Computed values

C13H9MnNO5 (space group Imma) by r²SCAN+rVV10 => field gradient Vzz (N) 5.45 ×10²¹ V/m², field gradient's asymmetry (N) 0.40, quadrupole coupling size (N) 2.69 MHz, highest NQR line (N) 2.29 MHz, field gradient Vzz (Mn) 2.41 ×10²¹ V/m², field gradient's asymmetry (Mn) 0.26